Simulation summary

At the r²SCAN+rVV10 level, one CO molecule in hydrogenated amorphous carbon with 36 atomic percent hydrogen (simulated as C96H54) (at one cell's bottleneck, in a ring of 17 C atoms, centred 1.63 Å from the nearest atom of the undisturbed glass, closest contact O to H 2.03 Å, at the transition state) (remark: the glass is a bond-switching model; for the intact gas, which may also react with the glass) shows a harmonic wavenumber of the guest with the glass held still (highest mode) of 2050 cm-1, a harmonic wavenumber of the guest with the glass held still (2nd highest mode) of 350 cm-1, a harmonic wavenumber of the guest with the glass held still (3rd highest mode) of 270 cm-1, a harmonic wavenumber of the guest with the glass held still (4th highest mode) of 250 cm-1 and a harmonic wavenumber of the guest with the glass held still (5th highest mode) of 240 cm-1.

According to r²SCAN+rVV10, one CO molecule in porous low-k organosilicate glass (SiCOH) with two methyl groups per three Si atoms (simulated as Si27C18O45H54) (at one cell's bottleneck, centred 3.02 Å from the nearest atom of the undisturbed glass, closest contact O to H 2.97 Å, at the transition state) (remark: the glass is a bond-switching model; a lower path may be missing; the top is approximate, as no saddle converged) has a harmonic wavenumber of the guest with the glass held still (highest mode) of 2190 cm-1, a harmonic wavenumber of the guest with the glass held still (2nd highest mode) of 50 cm-1 and a harmonic wavenumber of the guest with the glass held still (3rd highest mode) of 40 cm-1.

According to r²SCAN+rVV10, one He atom in a-HfO2 (at one cell's lowest site, centred 2.13 Å from the nearest atom of the undisturbed glass, closest contact He to O 2.24 Å, at rest) (remark: a learned potential made the glass) has a harmonic wavenumber of the guest with the glass held still (highest mode) of 570 cm-1, a harmonic wavenumber of the guest with the glass held still (2nd highest mode) of 390 cm-1 and a harmonic wavenumber of the guest with the glass held still (3rd highest mode) of 270 cm-1.

According to r²SCAN+rVV10, one CO molecule in methylated silica glass (SiCOH) with equal numbers of methyl groups and Si atoms (simulation cell Si22C22O33H66) (at one cell's lowest site, centred 1 Å from the nearest atom of the undisturbed glass, closest contact O to H 2.65 Å, at rest) (remark: the glass is a bond-switching model) has a harmonic wavenumber of the guest with the glass held still (highest mode) of 2180 cm-1, a harmonic wavenumber of the guest with the glass held still (2nd highest mode) of 150 cm-1, a harmonic wavenumber of the guest with the glass held still (3rd highest mode) of 100 cm-1, a harmonic wavenumber of the guest with the glass held still (4th highest mode) of 90 cm-1, a harmonic wavenumber of the guest with the glass held still (5th highest mode) of 80 cm-1 and a harmonic wavenumber of the guest with the glass held still (6th highest mode) of 70 cm-1.

According to r²SCAN+rVV10, one NH3 molecule in amorphous SiO2 of low density (at one cell's lowest site, centred 2.4 Å from the nearest atom of the undisturbed glass, closest contact N to Si 2.03 Å, at rest) (remark: the glass is a bond-switching model) has a harmonic wavenumber of the guest with the glass held still (highest mode) of 3540 cm-1, a harmonic wavenumber of the guest with the glass held still (2nd highest mode) of 3520 cm-1, a harmonic wavenumber of the guest with the glass held still (3rd highest mode) of 3420 cm-1, a harmonic wavenumber of the guest with the glass held still (4th highest mode) of 1640 cm-1, a harmonic wavenumber of the guest with the glass held still (5th highest mode) of 1630 cm-1 and a harmonic wavenumber of the guest with the glass held still (6th highest mode) of 1310 cm-1.

According to r²SCAN+rVV10, one Ne atom in P2O5-SiO2 glass with an atomic ratio Si:P of 8:1 (model composition Si32P4O74) (at one cell's bottleneck, in a ring of 10 Si, 1 P and 11 O atoms, centred 2.21 Å from the nearest atom of the undisturbed glass, closest contact Ne to O 2.41 Å, at the transition state) (remark: the glass is a bond-switching model) has a harmonic wavenumber of the guest with the glass held still (highest mode) of 230 cm-1 and a harmonic wavenumber of the guest with the glass held still (2nd highest mode) of 170 cm-1.

According to r²SCAN+rVV10, one CH4 molecule in silicon (amorphous, hydrogenated, 10 at.% H, cell formula H12Si108) (at one cell's bottleneck, in a ring of 16 Si atoms, centred 1.46 Å from the nearest atom of the undisturbed glass, closest contact H to H 1.82 Å, at the transition state) (remark: a learned potential made the glass) has a harmonic wavenumber of the guest with the glass held still (highest mode) of 3200 cm-1, a harmonic wavenumber of the guest with the glass held still (2nd highest mode) of 3160 cm-1, a harmonic wavenumber of the guest with the glass held still (3rd highest mode) of 3140 cm-1, a harmonic wavenumber of the guest with the glass held still (4th highest mode) of 3020 cm-1, a harmonic wavenumber of the guest with the glass held still (5th highest mode) of 1530 cm-1 and a harmonic wavenumber of the guest with the glass held still (6th highest mode) of 1520 cm-1.

According to r²SCAN+rVV10, one Ar atom in amorphous Si-O-C network in which 9% of the atoms are C and none are H (model stoichiometry Si42C10O64) (at one cell's lowest site, centred 3.33 Å from the nearest atom of the undisturbed glass, closest contact Ar to O 3.33 Å, at rest) (remark: the glass is a bond-switching model) has a harmonic wavenumber of the guest with the glass held still (highest mode) of 70 cm-1, a harmonic wavenumber of the guest with the glass held still (2nd highest mode) of 40 cm-1 and a harmonic wavenumber of the guest with the glass held still (3rd highest mode) of 30 cm-1.

According to r²SCAN+rVV10, one H2 molecule in OSG network (SiCOH) of composition Si32C16O48H32 whose bridging units are 25% CH2 (at one cell's bottleneck, in a ring of 9 Si, 3 C and 6 O atoms, centred 1.06 Å from the nearest atom of the undisturbed glass, closest contact H to H 1.94 Å, at the transition state) (remark: the glass is a bond-switching model) has a harmonic wavenumber of the guest with the glass held still (highest mode) of 4410 cm-1, a harmonic wavenumber of the guest with the glass held still (2nd highest mode) of 560 cm-1, a harmonic wavenumber of the guest with the glass held still (3rd highest mode) of 460 cm-1, a harmonic wavenumber of the guest with the glass held still (4th highest mode) of 420 cm-1 and a harmonic wavenumber of the guest with the glass held still (5th highest mode) of 320 cm-1.

According to r²SCAN+rVV10, one Xe atom in amorphous Si4O5N2 (at one cell's lowest site, centred 3.16 Å from the nearest atom of the undisturbed glass, closest contact Xe to O 3.22 Å, at rest) (remark: a learned potential made the glass) has a harmonic wavenumber of the guest with the glass held still (highest mode) of 90 cm-1, a harmonic wavenumber of the guest with the glass held still (2nd highest mode) of 50 cm-1 and a harmonic wavenumber of the guest with the glass held still (3rd highest mode) of 40 cm-1.

According to r²SCAN+rVV10, one HF molecule in amorphous Si36O75H6 cell representing SiO2 with one OH per six silicon atoms (at one cell's lowest site, centred 2.51 Å from the nearest atom of the undisturbed glass, closest contact H to O 1.81 Å, at rest) (remark: the glass is a bond-switching model) has a harmonic wavenumber of the guest with the glass held still (highest mode) of 3630 cm-1, a harmonic wavenumber of the guest with the glass held still (2nd highest mode) of 730 cm-1, a harmonic wavenumber of the guest with the glass held still (3rd highest mode) of 540 cm-1, a harmonic wavenumber of the guest with the glass held still (4th highest mode) of 160 cm-1, a harmonic wavenumber of the guest with the glass held still (5th highest mode) of 130 cm-1 and a harmonic wavenumber of the guest with the glass held still (6th highest mode) of 90 cm-1.

According to r²SCAN+rVV10, one Ar atom in a-Al2SiO5 (at one cell's lowest site, centred 2.46 Å from the nearest atom of the undisturbed glass, closest contact Ar to O 2.73 Å, at rest) (remark: a learned potential made the glass) has a harmonic wavenumber of the guest with the glass held still (highest mode) of 160 cm-1, a harmonic wavenumber of the guest with the glass held still (2nd highest mode) of 140 cm-1 and a harmonic wavenumber of the guest with the glass held still (3rd highest mode) of 110 cm-1.